{"formula": "surface reaction Mo((CH₃)₃CN)2Cl₂(a) → Mo((CH₃)₃CN)Cl₂(a) + (CH₃)₃CN(a) on Mo(110) with a preadsorbed Zn density of 14.3 nm⁻²", "case": "1.75 nm² surface supercell", "xc": "rev-vdW-DF2", "remark": "this method missed its lab check on clean surfaces' barriers; the barrier may be far too high, as the top wasn't joined to the reactant; no saddle, as the path falls straight to the products", "apparent activation energy along the proposed path, relative to the reactant in the gas phase [eV]": -0.23}
{"formula": "decomposition of surface-bound RhCl(PF₃)₂ to surface-bound Rh(PF₃)₂ and Cl on Rh(211) with 11.2 coadsorbed H atoms per nm²", "case": "1.78 nm² surface supercell", "xc": "optB88-vdW//rev-vdW-DF2", "remark": "the same calculation in rev-vdW-DF2 missed its lab check on clean surfaces' barriers; no saddle, as the path falls straight to the products; a reactant or product has no intact minimum", "apparent activation energy along the proposed path, relative to the reactant in the gas phase [eV]": -3.43}